{"formula": "Ga9Co2Ba", "sg": "P6/mmm, no. 191", "case": "neutral gallium vacancy (10-fold site), 24-atom host supercell, chemical potentials taken from the elemental phases", "xc": "r²SCAN+SOC", "formation energy [eV]": 1.31}
{"formula": "Ga7P2Sb5", "sg": "Cm, no. 8", "case": "neutral antimony antisite on the phosphorus site (site 1 of 2), 42-atom host supercell, chemical potentials taken from the elemental phases", "xc": "PBEsol+D3(BJ)", "remark": "doubtful: it includes the strain energy of another functional's geometry", "formation energy [eV]": -0.07}
{"formula": "TaRbSBr4", "sg": "C2, no. 5", "case": "neutral oxygen in an interstitial position, 28-atom host supercell, chemical potentials taken from the elemental phases", "xc": "r²SCAN+D3(BJ)", "formation energy [eV]": -1.09}
{"formula": "In2BiSbTe6", "case": "neutral tellurium vacancy (site 5 of 6) in a sheet, 20-atom host supercell, chemical potentials taken from the elemental phases", "xc": "r²SCAN+rVV10", "formation energy [eV]": 1.22}
{"formula": "Mo2WTi3B4", "sg": "Amm2, no. 38", "case": "neutral molybdenum vacancy, 30-atom host supercell, chemical potentials taken from the elemental phases", "xc": "r²SCAN+SOC", "remark": "doubtful: it includes the strain energy of another functional's geometry", "formation energy [eV]": 4.67}
{"formula": "dizinc titanate", "sg": "Imma, no. 74", "case": "neutral zinc vacancy (6-fold site), 28-atom host supercell, chemical potentials taken from the elemental phases", "xc": "DFT (r2SCAN)", "formation energy [eV]": 5.32}
{"formula": "HgCd3Se2Te2", "sg": "Amm2, no. 38", "case": "neutral selenium vacancy (next to 2 Cd and 2 Hg), 32-atom host supercell, chemical potentials taken from the elemental phases", "xc": "SevenNet-0 (machine-learned potential)", "remark": "doubtful", "formation energy [eV]": 1.51}
{"formula": "ZnCu8La3", "sg": "P3m1, no. 156", "case": "neutral zinc antisite on the copper site (next to 6 Cu, 5 La and 1 Zn), 36-atom host supercell, chemical potentials taken from the elemental phases", "xc": "DFT (r2SCAN)", "formation energy [eV]": -0.41}
{"formula": "TlGeSbBr6", "sg": "P312, no. 149", "case": "neutral hydrogen in an interstitial position, 27-atom host supercell, chemical potentials taken from the elemental phases", "xc": "DFT-PBEsol", "formation energy [eV]": 2.25}
{"formula": "BaH4O3", "sg": "Pmc2_1, no. 26", "case": "neutral native oxygen interstitial, 32-atom host supercell, chemical potentials taken from the elemental phases", "xc": "vdW-DF", "remark": "doubtful: it includes the strain energy of another functional's geometry", "formation energy [eV]": 0.90}
{"formula": "V2Co2Au", "sg": "P4/mbm", "case": "neutral Co-on-V antisite, 30-atom cell, from the pure elements", "xc": "r²SCAN+rVV10", "remark": "doubtful: it includes the strain energy of another functional's geometry", "formation energy [eV]": 0.49}
{"formula": "HfSc2N3", "sg": "P-3m1, no. 164", "case": "neutral scandium vacancy, 24-atom host supercell, chemical potentials taken from the elemental phases", "xc": "DFT (r2SCAN)", "formation energy [eV]": 4.91}
{"formula": "Ni4IrNb", "sg": "F-43m, no. 216", "case": "neutral iridium vacancy, 24-atom host supercell, chemical potentials taken from the elemental phases", "xc": "DFT-PBEsol", "formation energy [eV]": 2.81}
{"formula": "ScAl5N6", "sg": "P31m", "case": "neutral O interstitial, 36-atom cell, from the pure elements", "xc": "SCAN", "remark": "doubtful: it includes the strain energy of another functional's geometry", "formation energy [eV]": 0.75}
{"formula": "Hg4SSe3", "sg": "Pmm2, no. 25", "case": "neutral selenium antisite on the sulfur site, 32-atom host supercell, chemical potentials taken from the elemental phases", "xc": "r²SCAN+D4+SOC", "remark": "doubtful: it includes the strain energy of another functional's geometry", "formation energy [eV]": -0.03}
{"formula": "MoW6Ta", "sg": "Cmmm, no. 65", "case": "neutral tungsten vacancy (site 2 of 3), 32-atom host supercell, chemical potentials taken from the elemental phases", "xc": "PET-OMAD-S (machine-learned potential)", "formation energy [eV]": 3.40}
{"formula": "Zr2TiC2", "sg": "C2/m", "case": "neutral Zr vacancy (5-fold site), 30-atom cell, from the pure elements", "xc": "hybrid DFT (HSE06)", "remark": "doubtful: it includes the strain energy of another functional's geometry", "formation energy [eV]": 7.61}
{"formula": "Ba2AuTe2F2", "sg": "P-4m2", "case": "neutral F vacancy (site 1 of 2), 28-atom cell, from the pure elements", "xc": "DFT-PBEsol", "formation energy [eV]": 4.36}
{"formula": "Pt5RhTa6", "sg": "Immm, no. 71", "case": "neutral tantalum vacancy (next to 7 Pt, 1 Rh and 4 Ta), 36-atom host supercell, chemical potentials taken from the elemental phases", "xc": "SOGGA", "remark": "doubtful: it includes the strain energy of another functional's geometry", "formation energy [eV]": 2.96}
{"formula": "SiGe", "sg": "Pmm2, no. 25", "case": "neutral silicon vacancy (site 4 of 5), 64-site supercell, μ_Ge at the Ge-rich limit", "xc": "WC", "remark": "doubtful: it includes the strain energy of another functional's geometry", "formation energy [eV]": 2.79}
{"formula": "ZrBr2Cl", "sg": "Amm2", "case": "neutral Br vacancy (site 2 of 3), 32-atom cell, from the pure elements", "xc": "HSE06+D3(BJ)", "remark": "doubtful: it includes the strain energy of another functional's geometry", "formation energy [eV]": 4.41}
{"formula": "AuCo2S4", "sg": "I4_1/amd, no. 141", "case": "neutral sulfur vacancy, 28-atom host supercell, chemical potentials taken from the elemental phases", "xc": "hybrid DFT (HSE06)", "remark": "doubtful: it includes the strain energy of another functional's geometry", "formation energy [eV]": 1.66}
{"formula": "Ga2In2P3As", "sg": "Pm, no. 6", "case": "neutral phosphorus vacancy (site 6 of 6), 32-atom host supercell, chemical potentials taken from the elemental phases", "xc": "SCAN", "remark": "doubtful: it includes the strain energy of another functional's geometry", "formation energy [eV]": 2.59}
{"formula": "NbTaHf2C4", "sg": "R-3m, no. 166", "case": "neutral tantalum antisite on the niobium site, 32-atom host supercell, chemical potentials taken from the elemental phases", "xc": "hybrid DFT (HSE06)", "remark": "doubtful: it includes the strain energy of another functional's geometry", "formation energy [eV]": -0.22}